Crystal, Space group, Case, Theory, Remark, Result
LiLu2NbO6, P21/c, -, HSE06+BSE, doubtful, ground-state direct-exciton binding energy 0.918 eV; energy of the lowest optically active exciton 4.542 eV; BSE refractive index at 589 nm 2.190
NaCaAs, F-43m, cell parameters taken from NaCaP, HSE06+BSE, -, ground-state direct-exciton binding energy 0.299 eV